DFT results

With r²SCAN, we obtain for a (010)-oriented surface of BaYCuSe₃ (space group #11) (8.2 Å thick film) a γ_surf of 0.7 J/m^2. Calculations on a (11-20)-oriented surface of NiBiTe (space group #156) (12.0 Å thick film) with LDA (remark: doubtful: it includes the strain energy of another functional's geometry) yield a γ_surf of 0.8 J/m^2. Calculations on a (11-20)-oriented surface of CdZn₂S₂Se (space group #160) (9.8 Å thick film) with PBEsol yield an E_vac − E_CBM of 4.0 eV. Calculations on the (010) surface of ZnSnAsSb (space group Cc) (4.3 Å film) with LDA yield an E_vac − E_CBM of 4.3 eV.